DFT results

Calculations on an In atom (bonded to 4 O and 1 H; to 5 O without the defect; 1.83 Å from the defect) at an O vacancy with one H 2.9 Å away (charge -1; as H on metal; the missing O was bonded to 3 In and 1 Zn; the metals nearest to the vacant site are In at 1.9 Å, In at 2.1 Å, Zn at 2.2 Å, In at 2.2 Å and In at 3.6 Å) in In-Ga-Zn oxide (amorphous, 4:1:1 metal atomic ratio) with DFT (r2SCAN) (remark: not checked against measurements; a learned potential made the glass; it may ionize in a larger cell; metals trap two of the electrons, and in HSE06 such forms are almost never as stable as charge +1; without the cell's charged background, about 0.2 eV higher per unit of positive charge; with the core hole its sign may differ) yield an initial-state In 1s binding-energy shift (relative to its element's mean in the defect-free film) of 0.33 eV and an initial-state In 1s binding-energy shift (relative to the same atom without the defect) of -0.30 eV.